First-principles data

Crystal & Functional & Spacing [Å] \\
\hline
ZrO2(001) (tetragonal zirconia structure) with a V(110) overlayer & r2SCAN+rVV10 & 1.29 \\
Pt(001) on Al2O3(01−12) (corundum structure) & r2SCAN+rVV10 & 2.05 \\